Within r2SCAN meta-GGA, O_i near the a-Al2O3/a-InGa3Zn2O8 interface (in a-InGa3Zn2O8, 0.8 Å from interface 1, nearest neighbours 1 O + 1 Zn (q = +1) and 1 Al + 1 Ga + 1 Zn (q = -2)) (remark: one site in one model; a metastable level in HSE06; the glass itself may hold the carrier; includes a wider rearrangement of the stack; the defect moves or rebonds away from this site; its depth differs with its charge; the same calculation in HSE06 missed its lab check) is found to have an E(0/-1) − EV, with EV of amorphous InGa3Zn2O8 of 1.60 eV.

O_i near the a-HfO2/a-InGa3Zn2O8 interface (0.7 Å from interface 1 in a-HfO2, bonded to 1 O for q = +2 and to 2 Hf + 2 Zn for q = -2) was studied in HISS (remark: one site in one model; includes a wider rearrangement of the stack; not converged with the cell's size; the same calculation in HSE06 missed its lab check), where its E(0/-2) − EV, with EV of amorphous InGa3Zn2O8 equals 2.48 eV.